DFT results

Crystal, Space group, Functional, Result
Ba₃Si₄P₆, P2₁/m, r²SCAN, formation energy -0.82 eV/atom
MgIn₂, P4/nmm, r²SCAN+rVV10, mean interband contribution to Im ε between 800 and 2500 nm 77.1; ⟨σ_abs⟩/V over the 700–1350 nm band for a small sphere in H₂O 0.9 μm² per μm³; ⟨σ_abs⟩/V over the 400–700 nm band for a small sphere in H₂O 3.6 μm² per μm³